Simulation summary

HgMoF$_6$ in P6$_3$/mmc, hexagonal
functional: DFT (PBEsol)
remark: doubtful: it includes the strain energy of another functional's geometry
energy relative to the R-3 phase: 0.49 meV atom⁻¹